Simulation summary

- TiIrAg2 in P4/mmm, no. 123: PET-OMat-S (machine-learned potential) (remark: without LO-TO splitting) highest zone-center phonon 219 cm-1
- SrRh4P3 in P4/mmm, no. 123: r2SCAN meta-GGA volume 17 Å³/atom
- ScAlO3 in R-3, no. 148: r²SCAN+D3(BJ)-ATM (remark: doubtful) hole mass (harmonic mean over directions) 2.021 m_e
- HfSn4Se9Te in P3m1, no. 156: r²SCAN+rVV10 density 6.195 g/cm³, mean distance to the nearest neighbour 2.719 Å, lattice constant a 3.831 Å, lattice constant c 31.45 Å, mean distance from the Sn site to its 6 nearest neighbours 2.715 Å
- Sn5C2Ge3 in R3m, no. 160, at 4 GPa: r2SCAN meta-GGA lowest optical phonon at the zone centre (negative if imaginary) 34.53 cm⁻¹
- Mg3RhAg2 in P4/mmm, no. 123: HSE06 hybrid DFT lowest optical phonon at the zone centre (negative if imaginary) 75.09 cm⁻¹
- PtCl3I in C2/m, no. 12: rVV10 shear modulus (Hill average) 12.89 GPa, Young's modulus (Hill average) 33.85 GPa, Poisson's ratio (Hill average) 0.313
- Mg2HfZr7Zn2 in I4mm: r2SCAN meta-GGA density of states within about 0.4 eV of the Fermi level 0.803 states/eV per atom, shear modulus (Hill average) 40.41 GPa, Young's modulus (Hill average) 104.0 GPa, highest zone-centre vibration of the computed cell 233.3 cm⁻¹, energy of mixing from MgZr4Zn and MgHf4Zn in the P4/mmm structure -3.196 meV/atom, Poisson's ratio (Hill average) 0.286